First-principles data

AlN(10-10), with one OH on each top Al and one H on each top N, O atom (bonded to Mo; one of 2 alike) of intact adsorbed MoO2Cl2, coverage 1.08 per nm²
functional: r2SCAN ΔSCF on r2SCAN+rVV10 geometries
remark: not checked against measurements; the surface is metastable, as it has a lower form
O 1s XPS chemical shift referenced to the O atom bonded to Mo in the free MoO$_2$Cl$_2$ molecule: -2.63 eV
initial-state contribution to the O 1s core-level shift relative to O bonded to Mo in gas-phase MoO$_2$Cl$_2$: -1.41 eV
final-state contribution to the O 1s core-level shift relative to O bonded to Mo in gas-phase MoO$_2$Cl$_2$: -1.22 eV

Si(100)-(2×1) with every dimer capped by one NH$_2$ and one H, the NH$_2$ groups aligned on one side of the row, O atom (in CH2O2; bonded to H and C) of reacted HCOOH (inserted into a surface Si-Si bond), coverage 0.85 per nm²
functional: r2SCAN ΔSCF on r2SCAN+rVV10 geometries
remark: not checked against measurements; other products may be lower
XPS chemical shift of O 1s vs. O bonded to H and C in the free HCOOH molecule: -3.94 eV
initial-state contribution to the O 1s core-level shift relative to O bonded to H and C in gaseous HCOOH: -1.35 eV
final-state (screening) part of the O 1s shift relative to O bonded to H and C in gaseous HCOOH: -2.59 eV

amorphous Al2O3 on bixbyite In2O3(001), O atom (bonded to 4 Al at 1.85 to 2.11 Å; 4.6 Å from the defect's centre; 5.1 Å into the amorphous Al2O3 from the interface) at an O vacancy (charge 0; 1.9 Å into the amorphous Al2O3 from the interface) in a stack
functional: HSE06 ΔSCF
remark: atoms' shifts narrowly missed their lab check; one small model of the interface; includes this model's interface dipole
core-level O 1s binding-energy shift (relative to the mean line inside the bixbyite In2O3 without the defect): 1.55 eV

Al$_2$O$_3$ on InGaZnO$_4$ (both amorphous), O atom (bonded to 1 O at 1.45 Å and 2 Zn at 2.15 to 2.17 Å; bonded to the added O; 5.4 Å into the amorphous InGaZnO4 from the interface) at interstitial O (charge 0; 5.3 Å into the amorphous InGaZnO4 from the interface) in a stack
functional: r2SCAN ΔSCF on HSE06 geometries
remark: atoms' shifts narrowly missed their lab check; one small model of the interface; includes a wider rearrangement of the stack
E$_B$(O 1s, with defect) − E$_B$(O 1s, same atom without defect): 1.51 eV

Si$_4$O$_5$N$_2$-covered Si(001), O atom (bonded to 2 Si at 1.64 to 1.65 Å with an angle of 153°; 2.5 Å from the defect's centre; 4.4 Å into the amorphous Si4O5N2 from the other interface) at a Si dangling bond (backed by two N and one O) with added OH (charge 0; 4.2 Å into the amorphous Si4O5N2 from the interface) in a stack
functional: r2SCAN ΔSCF on HSE06 geometries
remark: atoms' shifts narrowly missed their lab check; one small model of the interface
ΔE$_B$(O 1s) referenced to the average line position inside the a-Si$_4$O$_5$N$_2$ layer without the defect: 0.34 eV

monoclinic zirconium dioxide (space group P2$_1$/c), ($\mathrm{Ge_{Zr}}$ + $\mathrm{Ti_{Zr}}$) complex, charge -2, atom: O with 1 Ti at 1.85 Å, 1 Ge at 2.02 Å and 1 Zr at 2.18 Å, 1.9 Å from the defect
functional: r2SCAN ΔSCF
remark: such values missed their lab check
ΔE$_B$(O 1s) relative to the same site in the perfect lattice: -0.35 eV
O 1s XPS chemical shift vs. the mean of all oxygen sites in the defect-free crystal: -0.57 eV
initial-state component of the oxygen 1s XPS chemical shift, referenced to the same crystallographic site in the defect-free host: -0.02 eV
screening contribution to the O 1s binding-energy shift with respect to the corresponding site in the pristine crystal: -0.33 eV

amorphous Ga-Zn oxide (Ga:Zn = 2:1), O atom (neighbours Ga at 1.84 Å (which has 4 O), Ga at 1.87 Å (4 O), Zn at 2.06 Å (2 O); 3.32 Å from the defect) at an O vacancy (charge 0; the missing O was bonded to 2 Ga and 2 Zn; nearest metals Zn at 1.6 Å, Zn at 1.6 Å, Ga at 1.9 Å, Ga at 2.5 Å and Ga at 3.5 Å)
functional: HSE06 ΔSCF on r2SCAN geometries
remark: not checked against measurements; a learned potential made the glass
O 1s core-level binding energy shift relative to the O average in the defect-free film: 0.32 eV

TiN(111)/orthorhombic Hf$_{0.5}$Zr$_{0.5}$O$_2$/TiN(111) stack, O atom (bonded to 2 Hf at 2.03 to 2.05 Å and 1 Zr at 2.23 Å; 2.8 Å from the defect's centre; 4.2 Å into the orthorhombic Hf0.5Zr0.5O2 from the electrode's outer plane that the polarization points towards) at Al on Zr's site (2.8 Å into the orthorhombic Hf0.5Zr0.5O2 from the electrode's outer plane that the polarization points towards) in a stack
functional: r2SCAN ΔSCF
remark: atoms' shifts narrowly missed their lab check; one small model of the interface; the stack's own moments are left out; the shift's zero is unsure by a few tenths of an eV
oxygen 1s binding-energy shift relative to the mean line of defect-free orthorhombic Hf$_{0.5}$Zr$_{0.5}$O$_2$ atoms 3 to 5.5 Å from the metal: -0.39 eV

GaN(0001)–Al$_2$O$_3$ interface structure, O atom (bonded to 1 H at 0.98 Å and 2 Al at 1.85 to 1.89 Å; bonded to the added H; 5.1 Å into the amorphous Al2O3 from the interface at the N face (000-1) of GaN) at interstitial H (charge +1; 5.3 Å into the amorphous Al2O3 from the interface at the N face (000-1) of GaN) in a stack
functional: HSE06 ΔSCF
remark: atoms' shifts narrowly missed their lab check; one small model of the interface; the glass has partly ordered; includes a wider rearrangement of the stack
E$_B$(O 1s, with defect) − E$_B$(O 1s, same atom without defect): 2.42 eV

Ge(100)-(2×1) with every dimer capped by one OH and one H, the OH groups aligned on one side of the row, O atom (in HO4Ru; bonded to Ru) of reacted RuO4 (turned into HO4Ru (with H from the slab, on Ge)), coverage 0.78 per nm²
functional: HSE06 ΔSCF on r2SCAN+rVV10 geometries
remark: not checked against measurements; other products may be lower; less sure, as electrons probably drifted into a level that the hole pulls down
O 1s XPS chemical shift referenced to the O atom bonded to Ru in the free RuO$_4$ molecule: -4.23 eV

amorphous multicomponent oxide with In, Ga and Zn cations in a mole ratio of 1:2:1, O atom (neighbours Ga at 1.93 Å (which has 4 O), Ga at 1.93 Å (4 O), Zn at 1.99 Å (4 O), Zn at 2.20 Å (4 O); 2.36 Å from the defect) at an O vacancy (charge +2; the missing O was bonded to 1 In, 2 Ga and 1 Zn; nearest metals In at 2.2 Å, Ga at 2.3 Å, Ga at 2.3 Å, Zn at 2.4 Å and Ga at 3.2 Å)
functional: r2SCAN ΔSCF
remark: not checked against measurements; a learned potential made the glass; includes a lasting rearrangement of the glass; without the cell's charged background, about 0.2 eV higher per unit of positive charge
O 1s core-level binding energy shift relative to the O average in the defect-free film: 1.44 eV

gaseous butanal, O atom (bonded to C), isolated molecule
functional: CCSD(T) with a fixed core hole on r2SCAN+rVV10 geometries
ΔBE(O 1s) vs. gas-phase H$_2$O (reference O bonded to 2 H): -1.43 eV

SiO$_2$-covered Si(110), added O atom (bonded to 2 Si at 1.62 Å with an angle of 136°; 0.3 Å into the Si from the interface) at interstitial O (charge 0; 0.3 Å into the Si from the interface) in a stack
functional: r2SCAN ΔSCF on HSE06 geometries
remark: atoms' shifts narrowly missed their lab check; one small model of the interface; includes this model's interface dipole
ΔE$_B$(O 1s) referenced to the average line position inside the a-SiO$_2$ layer without the defect: -1.21 eV

nitrided SiO$_2$ layer on the basal faces of 4H-SiC, O atom (bonded to 2 Si at 1.59 to 1.70 Å with an angle of 134°; 1.8 Å from the defect's centre; 2.1 Å into the amorphous SiO2 from the interface at the C face (000-1) of 4H-SiC) at an O vacancy (charge +2; 1.5 Å into the amorphous SiO2 from the interface at the C face (000-1) of 4H-SiC) in a stack
functional: PBEsol ΔSCF on HSE06 geometries
remark: atoms' shifts narrowly missed their lab check; one small model of the interface; a final state kept from drawing electrons into an empty level
E$_B$(O 1s, with defect) − E$_B$(O 1s, same atom without defect): 1.93 eV
O 1s chemical shift due to initial-state effects, relative to the same atom in the defect-free system: 2.41 eV
final-state contribution to the O 1s core-level shift relative to the same atom without the defect: -0.48 eV

amorphous In-Ga-Zn oxide (In:Ga:Zn = 3:2:1), O atom (of a hydroxyl; neighbours Zn at 2.01 Å (which has 4 O), Ga at 2.03 Å (5 O), Zn at 2.12 Å (4 O); H at 0.992 Å; 0.99 Å from the defect) at interstitial H (charge +1; as a hydroxyl; nearest metals Ga at 2.4 Å, Zn at 2.4 Å, Zn at 2.6 Å, In at 2.6 Å and In at 2.7 Å)
functional: LAK ΔSCF on r2SCAN geometries
remark: a learned potential made the glass; without the cell's charged background, about 0.2 eV higher per unit of positive charge
O 1s core-level binding energy shift relative to the O average in the defect-free film: 0.99 eV

α-aluminum oxide (space group R$\bar{3}$c), ($\mathrm{Hf_{Al}}$ + $\mathrm{O_{i}}$) complex, charge -1, atom: O with 3 Al at 1.87 to 2.01 Å, 1 Hf at 1.98 Å and 4 O at 2.14 to 2.42 Å, part of the defect
functional: r2SCAN ΔSCF
remark: such values missed their lab check
O 1s core-level shift relative to the perfect crystal: -1.86 eV
initial-state contribution to the O 1s core-level shift relative to the perfect crystal: -1.56 eV
final-state term of the O 1s CLS (referenced to the defect-free bulk): -0.30 eV

monoclinic HfO2(001) on amorphous SiO2, O atom (bonded to 2 Si at 1.62 to 1.65 Å with an angle of 132°; 2.6 Å from the defect's centre; 6.3 Å into the amorphous SiO2 from the interface) at an O vacancy (charge 0; 4.9 Å into the amorphous SiO2 from the interface) in a stack
functional: HSE06 ΔSCF
remark: atoms' shifts narrowly missed their lab check; one small model of the interface
E$_B$(O 1s, with defect) − E$_B$(O 1s, same atom without defect): -0.23 eV

hydroxylated anatase TiO2(001), with 4.7 terminal OH per nm², O atom (in C6H18N3O3Ti; bonded to H and O; donating an H bond to O) of the adsorbed product of the step O-Ti(NMe2)3* + O3 → O-Ti(NMe2)2(NMeCH2-OOOH)* (earlier: Ti(NMe2)4 binds at O-H and loses NMe2 as HNMe2), coverage 0.78 per nm²
functional: PBEsol ΔSCF on r2SCAN+rVV10 geometries
remark: not checked against measurements; the real surface's full reconstruction is left out; the product may have lower forms; less sure, as electrons probably drifted into a level that the hole pulls down
chemical shift ΔE$_b$ of the oxygen 1s binding energy relative to oxygen bonded to oxygen in O$_3$ vapour: -2.82 eV

layer of (100)-oriented o-Hf$_{0.5}$Zr$_{0.5}$O$_2$ with an amorphous SiO$_2$ underlayer, O atom (bonded to 1 Zr at 1.91 Å and 1 Hf at 1.95 Å with an angle of 154°; 2.2 Å from the defect's centre; 0.8 Å into the orthorhombic Hf0.5Zr0.5O2 from the interface) at an O vacancy (charge +2; 3.0 Å into the orthorhombic Hf0.5Zr0.5O2 from the interface) in a stack
functional: r2SCAN ΔSCF on HSE06 geometries
remark: atoms' shifts narrowly missed their lab check; one small model of the interface; the alloy is an ordered stand-in
O 1s CLS referenced to the mean line inside the orthorhombic Hf$_{0.5}$Zr$_{0.5}$O$_2$ without the defect: -0.15 eV

HfO$_2$-on-SiO$_2$ dielectric stack on the (001) surface of silicon, O atom (bonded to 3 Hf at 1.98 to 2.16 Å; 1.6 Å from the defect's centre; 0.9 Å into the amorphous HfO2 from the SiO2/HfO2 interface nearest the channel's upper face) at an O vacancy (charge 0; 1.6 Å into the amorphous HfO2 from the SiO2/HfO2 interface nearest the channel's upper face) in a stack
functional: r2SCAN ΔSCF on HSE06 geometries
remark: atoms' shifts narrowly missed their lab check; one small model of the interface; atoms move off their sites; the defect has rebonded away from its first site; includes this model's interface dipole
O 1s binding energy shift with respect to the average peak position within the amorphous SiO$_2$ on top of the channel without the defect: -1.55 eV

zinc blende aluminum arsenide (space group F$\bar{4}$3m), ($\mathrm{Be_{Al}}$ + $\mathrm{O_{As}}$) complex, charge 0, atom: O with 3 Al at 1.92 Å, part of the defect
functional: r2SCAN ΔSCF
remark: such values missed their lab check; one k-point can split like atoms by about 0.3 eV
O 1s BE shift referenced to the oxygen-on-arsenic defect with charge +1: -0.27 eV
initial-state term of ΔE$_B$(O 1s) (reference: O on the As site, defect charge +1): -0.34 eV
O 1s XPS shift due to final-state effects (referenced to oxygen substituting for arsenic in the +1 charge state): 0.07 eV

ZrO$_2$ on SiO$_2$ (both amorphous), O atom (bonded to 1 H at 0.97 Å and 3 Zr at 2.16 to 2.37 Å; bonded to the added H; 4.5 Å into the amorphous ZrO2 from the interface) at interstitial H (charge +1; 4.6 Å into the amorphous ZrO2 from the interface) in a stack
functional: r2SCAN ΔSCF on HSE06 geometries
remark: atoms' shifts narrowly missed their lab check; one small model of the interface
ΔE$_B$(O 1s) referenced to the average line position inside the a-ZrO$_2$ layer without the defect: 1.92 eV

amorphous InGaZnO$_4$ (a-InGaZnO$_4$), O atom (of a hydroxyl; neighbours In at 2.10 Å (which has 6 O), In at 2.14 Å (5 O); H at 0.995 Å; 1.0 Å from the defect) at interstitial H (charge +1; as a hydroxyl; nearest metals Zn at 2.6 Å, In at 2.6 Å, Ga at 2.6 Å, In at 2.7 Å and Zn at 2.8 Å)
functional: r2SCAN ΔSCF
remark: a learned potential made the glass; includes a lasting rearrangement of the glass; without the cell's charged background, about 0.2 eV higher per unit of positive charge
O 1s core-level binding energy shift relative to the O average in the defect-free film: 0.44 eV

bare (111)-oriented copper surface, O atom (bonded to C and Al, and to Cu of the surface; one of 2 alike) of intact adsorbed Al(OMe)3, coverage 1.14 per nm²
functional: RPBE ΔSCF on r2SCAN+rVV10 geometries
remark: not checked against measurements
core-level O 1s binding-energy shift (relative to O bonded to C and Al in gaseous Al(OMe)3, after adding the adsorbate-free surface's work function): -1.75 eV

amorphous multicomponent oxide with In, Ga and Zn cations in a mole ratio of 1:3:6, O atom (neighbours Zn at 1.89 Å (which has 4 O), Zn at 2.02 Å (4 O), Ga at 2.02 Å (5 O), Zn at 2.03 Å (4 O); 3.12 Å from the defect) at an O vacancy with one H 3.6 Å away (charge -1; as H on metal; the missing O was bonded to 4 Zn; the metals nearest to the vacant site are Zn at 1.6 Å, In at 1.6 Å, Zn at 1.9 Å, Zn at 3.3 Å and Zn at 3.5 Å)
functional: r2SCAN ΔSCF
remark: not checked against measurements; a learned potential made the glass; metals trap two of the electrons, and in HSE06 such forms are almost never as stable as charge +1; without the cell's charged background, about 0.2 eV higher per unit of positive charge
O 1s core-level binding energy shift relative to the O average in the defect-free film: -0.37 eV

amorphous Al$_2$O$_3$ on ($\bar{2}$01) β-Ga$_2$O$_3$, O atom (bonded to 4 Ga at 1.93 to 2.07 Å; 4.6 Å from the defect's centre; 1.6 Å into the β-Ga2O3 from the interface) at an O vacancy (charge +2; 6.0 Å into the β-Ga2O3 from the interface) in a stack
functional: r2SCAN ΔSCF on HSE06 geometries
remark: atoms' shifts narrowly missed their lab check; one small model of the interface; the glass has partly ordered
E$_B$(O 1s, with defect) − E$_B$(O 1s, same atom without defect): 1.04 eV

amorphous multicomponent oxide with In, Ga and Zn cations in a mole ratio of 10:1:1, O atom (neighbours In at 2.13 Å (which has 4 O), In at 2.21 Å (5 O), In at 2.38 Å (6 O), In at 2.40 Å (5 O); 2.5 Å from the defect) at an O vacancy (charge +2; the missing O was bonded to 4 In; nearest metals In at 2.3 Å, In at 2.5 Å, In at 2.5 Å, In at 3.1 Å and In at 3.6 Å)
functional: HSE06 ΔSCF on r2SCAN geometries
remark: not checked against measurements; a learned potential made the glass; without the cell's charged background, about 0.2 eV higher per unit of positive charge
O 1s core-level binding energy shift relative to the O average in the defect-free film: 0.43 eV

clean (0001) surface of hexagonal La$_2$O$_3$, surface O atom (bonded to 4 La; 0.7 Å below the adsorbate-free surface's top heavy atom) beside intact adsorbed aniline, coverage 0.83 per nm²
functional: PBEsol ΔSCF on r2SCAN+rVV10 geometries
remark: its lab check passed, but had no case like this; the substrate's O line converged slowly; a little less sure, as it converged slowly
O 1s CLS relative to the substrate component: -0.18 eV

amorphous HfO2 on amorphous In2O3, O atom (bonded to 4 In at 2.16 to 2.27 Å; 2.8 Å from the defect's centre; 4.8 Å into the amorphous In2O3 from the interface) at an O vacancy with added 2 F (charge 0; 5.5 Å into the amorphous In2O3 from the interface) in a stack
functional: r2SCAN ΔSCF on HSE06 geometries
remark: atoms' shifts narrowly missed their lab check; one small model of the interface; includes a wider rearrangement of the stack
ΔE$_B$(O 1s) referenced to the average line position inside the a-In$_2$O$_3$ layer without the defect: 0.60 eV

amorphous gallium-zinc oxide (1:5 Ga:Zn), O atom (of a hydroxyl; neighbours Ga at 1.90 Å (which has 4 O), Zn at 2.08 Å (4 O), Zn at 2.26 Å (5 O); H at 1.012 Å; 1.01 Å from the defect) at interstitial H (charge +1; as a hydroxyl; nearest metals Ga at 2.4 Å, Zn at 2.4 Å, Zn at 2.5 Å, Ga at 2.6 Å and Zn at 2.7 Å)
functional: HSE06 ΔSCF on r2SCAN geometries
remark: a learned potential made the glass; without the cell's charged background, about 0.2 eV higher per unit of positive charge
O 1s core-level binding energy shift relative to the O average in the defect-free film: 1.53 eV

amorphous gallium-zinc oxide (1:1 Ga:Zn), O atom (neighbours Ga at 1.82 Å (which has 4 O), Ga at 1.90 Å (3 O), Zn at 1.96 Å (4 O); 3.5 Å from the defect) at an O vacancy (charge 0; the missing O was bonded to 3 Ga; nearest metals Ga at 1.5 Å, Ga at 1.9 Å, Ga at 2.1 Å, Zn at 3.2 Å and Zn at 3.6 Å)
functional: LAK ΔSCF on r2SCAN geometries
remark: not checked against measurements; a learned potential made the glass; includes a lasting rearrangement of the glass
O 1s core-level binding energy shift relative to the O average in the defect-free film: -0.20 eV

Cu2O (space group Pn-3m), Zn on Cu's site next to a vacancy of O, charge -1, atom: O with 3 Cu at 1.84 to 1.86 Å and 1 Zn at 2.01 Å, 2.0 Å from the defect
functional: r2SCAN ΔSCF
remark: such values missed their lab check; less sure, as charge may have moved towards the hole
O 1s core-level shift relative to the perfect crystal: -0.95 eV
final-state term of the O 1s CLS (referenced to the defect-free bulk): -0.27 eV